Computed values

When a FeMn(210) slab [Pnma] (non-spin-polarized) is calculated with DFT-PBEsol, the E_vac − EF is 5.06 eV. We ran DFT-r2SCAN on a Pd2IrMn2(010) slab [Cmmm] and found that its E_vac − EF is 4.80 eV. When a Fe5Si3(112) slab [I4/mcm] is calculated with DFT-PBEsol, the E_vac − EF is 4.70 eV. When an AlNi5P(101) slab [P4/mmm] (non-spin-polarized) is calculated with DFT-r2SCAN, the E_vac − EF is 4.35 eV. When a Ti3BO(023) slab [Cmcm] is calculated with DFT-PBEsol, the E_vac − EF is 4.13 eV. We ran DFT-r2SCAN on a CuRhS2O8(11-1) slab [C2/m] and found that its E_vac − EF is 6.43 eV. When the (11-20) surface of V2Cr2GaAl [P3m1] is calculated with DFT-r2SCAN, the E_vac − EF is 4.64 eV. We ran DFT-r2SCAN on a full-Heusler GaVFe2(110) slab and found that its E_vac − EF is 4.74 eV. We ran DFT-r2SCAN on a CoW2ScB3(131) slab [Cmcm] and found that its E_vac − EF is 4.21 eV. When the (120) surface of SrRuO3 [Pnma] is calculated with DFT-r2SCAN, the E_vac − EF is 4.24 eV. When SrRuO3 (perovskite, Pnma) is measured, the work function is 5.2 eV. When the (2-1-13) surface of Fe8Al [R-3] is calculated with DFT-r2SCAN, the E_vac − EF is 4.77 eV. When the (012) surface of MgSi [P21/m] is calculated with DFT-r2SCAN, the E_vac − EF is 4.20 eV.